## LaNiRuP2 (I-4m2)
r2SCAN results
average QTAIM atomic volume of La: 21.6 Å^3
average QTAIM atomic volume of Ni: 11.5 Å^3
average QTAIM atomic volume of Ru: 16.1 Å^3
average QTAIM atomic volume of P: 18.2 Å^3

## Co<sub>2</sub>RhGa<sub>4</sub> (No. 139)
r2SCAN results
formation energy from the elements: -0.30 eV per atom

## Ba<sub>2</sub>MnNbS<sub>6</sub> (No. 166)
r2SCAN results
Ba 5d partial density of states at the Fermi level per eV per Ba atom: 0.032
Mn 3d partial density of states at the Fermi level per eV per Mn atom: 0.53
Nb 4d partial density of states at the Fermi level per eV per Nb atom: 0.20
S 3p partial density of states at the Fermi level per eV per S atom: 0.18

## C<sub>11</sub>H<sub>10</sub>ClN<sub>3</sub>O (No. 2)
r²SCAN+rVV10 results
EFG V<sub>zz</sub> (O): -18.2 ×10²¹ V/m²
EFG asymmetry parameter η at the O site: 0.23
magnitude of C<sub>Q</sub>(O): 11.2 MHz
highest pure quadrupole resonance frequency of oxygen: 3.34 MHz
EFG V<sub>zz</sub> (Cl): 34.9 ×10²¹ V/m²
EFG asymmetry parameter η at the Cl site: 0.10

## NH<sub>4</sub>BPO<sub>4</sub>F (No. 198)
r²SCAN shifted to the HSE06 gap results
long-wavelength refractive index: 1.51
high-frequency dielectric constant ε<sub>∞</sub>: 2.27
optical constant n at 589 nm: 1.51
Abbe number (ν<sub>d</sub>): 95
direct-transition absorption onset at α = 1 × 10⁴ cm⁻¹: 8.11 eV
theoretical absorption onset relative to the band gap: 0.30 eV

## Y3Zr7Ir4 (C2/m)
r2SCAN results
Y 4d orbital occupancy per atom: 1.9
centroid of the occupied Y 4d PDOS (E<sub>F</sub> = 0): -1.89 eV
Zr 4d orbital occupancy per atom: 3.1
centroid of the occupied Zr 4d PDOS (E<sub>F</sub> = 0): -1.98 eV
Ir 5d orbital occupancy per atom: 8.0
centroid of the occupied Ir 5d PDOS (E<sub>F</sub> = 0): -3.09 eV

## PbAcO<sub>2</sub>Br (No. 107)
r²SCAN+rVV10 results
effective mass of electrons: 0.44 m_0

## CsHSO4 (P21/c, no. 14)
r²SCAN + SOC results
spin splitting of the valence band: 0.00 meV
linear spin-splitting coefficient for holes: 0.00 eV Å
spin-splitting energy ΔE (CB): 0.00 meV
conduction-band spin-splitting coefficient α: 0.00 eV Å